According to HSE06 hybrid DFT, an As$_{\mathrm{S}}$ center (site 2 of 3) in ordered CdS$_{0.75}$Te$_{0.25}$ in #160 (1-in-12 replacement) (remark: doubtful) has a calculated largest energy gap near the Fermi level of 0.944 eV, a net spin magnetisation per cell of 0.000 μB and a maximum atom-resolved spin moment of 0.000 μB.